First-principles data

HfSSe (space group P3m1), P substitutional on Se (P_Se) (site 1 of 3), 1 in 12 / PBE+D3(BJ) / lattice constant a 3.660 Å / unit-cell parameter c 17.55 Å / average distance from the dopant site to its 3 nearest neighbors 2.543 Å / volume change per atom -1.473 %
TaNbFe4Al2 (space group R-3m) / MACE-MPA-0 (machine-learned potential) / C44 118.2 GPa / ν_VRH 0.279 / polycrystalline longitudinal sound velocity 6.817 km s⁻¹ / polycrystalline shear wave velocity 3.772 km s⁻¹ / θ_D from elastic constants 532.5 K
H₃La₄N₃ (space group P2/m), (100) face, 12.0 Å film / GGA-PBE / ionization potential (IP) 3.63 eV
Mo₂S₈TaW (space group Cm), sheet, 1 layer / r2SCAN+D3(BJ) / near-Fermi-level density of states (DOS, window half-width ≈ 0.2 eV) 0.237 states/eV per atom
Al₂SSe (space group R3m), neutral S self-interstitial (Sᵢ), 28-atom cell, from the pure elements / PBEsol+D3 (remark: doubtful: it includes the strain energy of another functional's geometry) / defect formation energy -1.10 eV
HZO (space group Pmmn), (010) face, 3.6 Å film / LDA (remark: doubtful: it includes the strain energy of another functional's geometry) / γ_surf 1.38 J m⁻²
Sb₄Se₃Te₃ (space group C2/m), (010) face, 4.1 Å film / GGA-PBEsol / γ_surf 0.23 J m⁻²
fluorite-type Al₂Cu, Au substitutional on Cu (Au_Cu), 1 in 8 / LDA / near-Fermi-level density of states (DOS, window half-width ≈ 0.4 eV) 0.280 states/eV per atom
Mn₂SbTe₅V (space group P3m1), sheet, 1 layer / PBE+D3(BJ) / near-Fermi-level density of states (DOS, window half-width ≈ 0.2 eV) 0.647 states/eV per atom / spin polarization near the Fermi level 57.24 % / largest on-site spin moment 4.072 Bohr magnetons
MoS₂Te₂W (space group P3m1), As substitutional on S (As_S) (next to 3 W), 25% As / r2SCAN+rVV10 (remark: doubtful: the moment doesn't fit the electron count, so bands are partly filled on this k-mesh) / net magnetic moment of the simulation cell (spin only) 0.635 Bohr magnetons / largest on-site spin moment 0.242 Bohr magnetons
L12 Ni3Fe (space group Pm-3m) / PW91 / near-Fermi-level density of states (DOS, window half-width ≈ 0.4 eV) 0.941 states/eV per atom / spin polarization near the Fermi level -59.55 % / largest on-site spin moment 2.859 Bohr magnetons [experiment: ordered moment = 2.97 μB (Cu3Au type, for Fe, ordered, neutron diffraction)]
Li2GaAlO4 (space group C2221), Ti substituting for Al, 12.5% Ti / RPBE (remark: doubtful) / net magnetic moment of the simulation cell (spin only) 0.926 Bohr magnetons